Formula, Symmetry, Method, Result
Hf2Zr3In, Pmc21, r2SCAN meta-GGA, ε2 at 3 eV excluding the intraband (Drude) term 15; ε2 at 5 eV excluding the intraband (Drude) term 7.5
Sc3AgGa12, P4/mmm, r2SCAN meta-GGA, ε2 at 3 eV excluding the intraband (Drude) term 13; ε2 at 5 eV excluding the intraband (Drude) term 7.2
Li2PtP2, P4/mbm, r2SCAN meta-GGA, ε2 at 0.5 eV excluding the intraband (Drude) term 9.7; ε2 at 0.75 eV excluding the intraband (Drude) term 4.1; ε2 at 1 eV excluding the intraband (Drude) term 3.5; ε2 at 1.25 eV excluding the intraband (Drude) term 2.9; ε2 at 1.5 eV excluding the intraband (Drude) term 2.5; ε2 at 2 eV excluding the intraband (Drude) term 2.6
TiZr2ScO, "P4/mmm, no. 123", r2SCAN meta-GGA, ε2 at 3 eV excluding the intraband (Drude) term 13; ε2 at 5 eV excluding the intraband (Drude) term 6.6
BiPd2, "Cmc21, no. 36", r2SCAN meta-GGA, ε2 at 0.5 eV excluding the intraband (Drude) term 112; ε2 at 0.75 eV excluding the intraband (Drude) term 73; ε2 at 1 eV excluding the intraband (Drude) term 50; ε2 at 1.25 eV excluding the intraband (Drude) term 36; ε2 at 1.5 eV excluding the intraband (Drude) term 27; ε2 at 2 eV excluding the intraband (Drude) term 19
Ti3Pd2Pt3, Immm, r2SCAN meta-GGA, ε2 at 0.5 eV excluding the intraband (Drude) term 31; ε2 at 0.75 eV excluding the intraband (Drude) term 25; ε2 at 1 eV excluding the intraband (Drude) term 26; ε2 at 1.25 eV excluding the intraband (Drude) term 24; ε2 at 1.5 eV excluding the intraband (Drude) term 26; ε2 at 2 eV excluding the intraband (Drude) term 22
Bi2RhSr, "Immm, no. 71", r²SCAN+rVV10, ε2 at 3 eV excluding the intraband (Drude) term 9.3; ε2 at 5 eV excluding the intraband (Drude) term 8.0
AgPtSr, "P21/c, no. 14", r2SCAN meta-GGA, ε2 at 0.5 eV excluding the intraband (Drude) term 41; ε2 at 0.75 eV excluding the intraband (Drude) term 36; ε2 at 1 eV excluding the intraband (Drude) term 25; ε2 at 1.25 eV excluding the intraband (Drude) term 19; ε2 at 1.5 eV excluding the intraband (Drude) term 14; ε2 at 2 eV excluding the intraband (Drude) term 12
Zn2CuCa2Sb3, "P63/mmc, no. 194", r²SCAN+rVV10, ε2 at 0.5 eV excluding the intraband (Drude) term 0.33; ε2 at 0.75 eV excluding the intraband (Drude) term 0.25; ε2 at 1 eV excluding the intraband (Drude) term 0.25; ε2 at 1.25 eV excluding the intraband (Drude) term 0.29; ε2 at 1.5 eV excluding the intraband (Drude) term 1.6; ε2 at 2 eV excluding the intraband (Drude) term 8.3
Y2Ni, Pnma, r2SCAN meta-GGA, ε2 at 0.5 eV excluding the intraband (Drude) term 59; ε2 at 0.75 eV excluding the intraband (Drude) term 33; ε2 at 1 eV excluding the intraband (Drude) term 19; ε2 at 1.25 eV excluding the intraband (Drude) term 17; ε2 at 1.5 eV excluding the intraband (Drude) term 19; ε2 at 2 eV excluding the intraband (Drude) term 19
Ir5Rh, "Cmmm, no. 65", r2SCAN meta-GGA, ε2 at 0.5 eV excluding the intraband (Drude) term 119; ε2 at 0.75 eV excluding the intraband (Drude) term 68; ε2 at 1 eV excluding the intraband (Drude) term 50; ε2 at 1.25 eV excluding the intraband (Drude) term 39; ε2 at 1.5 eV excluding the intraband (Drude) term 38; ε2 at 2 eV excluding the intraband (Drude) term 37
InCuMg3, "C2/m, no. 12", r2SCAN meta-GGA, ε2 at 0.5 eV excluding the intraband (Drude) term 70; ε2 at 0.75 eV excluding the intraband (Drude) term 47; ε2 at 1 eV excluding the intraband (Drude) term 36; ε2 at 1.25 eV excluding the intraband (Drude) term 29; ε2 at 1.5 eV excluding the intraband (Drude) term 26; ε2 at 2 eV excluding the intraband (Drude) term 31